## a-InGaZnO (In:Ga:Zn = 2:1:1), Zn atom (bonded to 3 O; to 4 O without the defect; 1.71 Å from the defect) at an O vacancy (charge 0; the missing O was bonded to 3 In and 1 Zn; nearest metals Zn at 1.7 Å, In at 1.8 Å, In at 2.2 Å, In at 2.6 Å and Zn at 3.5 Å)
HSE06 on r²SCAN geometries results
remark: such values missed their lab check; a learned potential made the glass; the sign means little, as η is near 1
quadrupole coupling C_Q of ⁶⁷Zn: 16.4 MHz

## amorphous Ga-Zn-O with Ga:Zn = 1:1, O atom (neighbours Ga at 1.84 Å (which has 3 O), Zn at 1.92 Å (4 O), Zn at 1.95 Å (4 O); 3.33 Å from the defect) at an O vacancy holding one H (charge 0; as H on metal; the missing O was bonded to 2 Ga and 1 Zn; nearest metals Ga at 1.6 Å, Ga at 2.0 Å, Zn at 2.2 Å, Ga at 3.3 Å and Ga at 3.5 Å)
r2SCAN meta-GGA results
remark: not checked against measurements; a learned potential made the glass; it may ionize in a larger cell; this form is never the stable one in HSE06
isotropic ¹⁷O hyperfine coupling: -68.1 MHz
principal ¹⁷O hyperfine value (smallest in size): -58.3 MHz
principal ¹⁷O hyperfine value (middle in size): -58.5 MHz
principal ¹⁷O hyperfine value (largest in size): -87.5 MHz

## 2-cation-layer brookite TiO₂(010) slab in vacuum, indexed on a 9.2 × 5.4 × 5.1 Å cell, bare
HSE06 on r²SCAN+rVV10 geometries results
remark: not checked against measurements; the film left that phase as it relaxed, and what it became depends on the search
excess energy per surface area (mean of both faces, relative to the crystal): 0.788 J/m²
magnitude of the difference between its faces' vacuum levels: 0.00 eV

## β-Si3N4 (space group P63/m), interstitial C, charge -1, spin 1/2, about Cs symmetry, nucleus: Si with 4 N at 1.73 to 1.74 Å, 4.8 Å from the atom with the most spin, mean of 2 alike
DD-PBE0 on HSE06 geometries results
net spin on the atom (in its Voronoi cell): 0.001 electrons

## elementary step CHCHCCH* + * → C₂H₂* + CHC* on Mo(110)
rev-vdW-DF2 results
C-C distance in the transition state (breaking bond): 1.85 Å
magnitude of the transition state's imaginary frequency (rigid slab): 272 cm-1
net Bader charge on the adsorbate in the transition state: -2.13 e
zero-point correction to the forward barrier: -0.05 eV

## polar orthorhombic (Pca21) Hf0.75Zr0.25O2 with Ba on 3.12% of the cation sites and compensating vacancies on 1.56% of the O sites, stress-free, one quasi-random Hf23Zr8BaO63 cell
DFT (PBEsol) results
remark: not checked against measurements
calculated band gap (counting any defect levels): 3.76 eV

## amorphous InGaZnO4 of low density (5.53 g/cm³), Zn atom (bonded to 4 O; 3.44 Å from the defect) at interstitial H (charge -1; as H on metal; nearest metals Zn at 1.7 Å, In at 1.9 Å, Ga at 3.1 Å, Ga at 3.4 Å and Zn at 3.4 Å)
r2SCAN meta-GGA results
remark: such values missed their lab check; a learned potential made the glass; usually not the lowest form at this charge
quadrupole coupling C_Q of ⁶⁷Zn: 18.5 MHz
field-gradient asymmetry η: 0.56

## gas-phase oxidative addition Pt(CH3)2(cod) + Si2H6 → Pt(SiH3)2(CH3)2(cod), cod: 1,5-cyclooctadiene
transition-state theory with Eckart tunneling on ωB97M-V//ωB97X-D3(BJ) results
remark: this method missed its lab check on rates; may be far slower at low pressure
log10 of the reaction probability per collision (100 °C, high-pressure limit): -16.4
log10 of the reaction probability per collision (200 °C, high-pressure limit): -14.3
log10 of the reaction probability per collision (300 °C, high-pressure limit): -12.9
log10 of the reaction probability per collision (400 °C, high-pressure limit): -11.9

## the gas-phase dissociative ionization e⁻ + TaF3(OH) → TaF2(OH)⁺ + F + 2 e⁻
PBE0-D3(BJ)//ωB97X-D3(BJ) results
remark: not checked against measurements
thermochemical threshold energy at 0 K: 13.14 eV

## HNEtMe adsorbed on bare Co(0001), coverage 1.19 per nm², intact
r²SCAN+rVV10 results
shortest bond from adsorbate N to surface Co: 2.13 Å
largest change in C-N bond length on adsorption: 0.031 Å
largest change in C-H bond length on adsorption: -0.010 Å

## gas-phase dissociative ionization e⁻ + tBuCOOH → (CH3)3CCO⁺ + OH + 2 e⁻, parent molecule: pivalic acid
ωB97M-V//ωB97X-D3(BJ) results
thermochemical threshold energy at 0 K: 11.03 eV

## amorphous Al₂O₃ surface with an OH density of 7.2 nm⁻², tricarbonyl(cycloheptatriene)molybdenum adsorbed on a full inhibitor layer of acetylacetone (enol) (bound by Hacac + OH* → C5H7O2* + H2O; 3.6 per nm²), less one molecule per cell,, 1.11 nm² cell
ωB97M-V//r²SCAN+rVV10 results
remark: not checked against measurements; one patch of a glass that a learned potential made; the slab has a lower form
molecular adsorption energy (negative if bound): -0.80 eV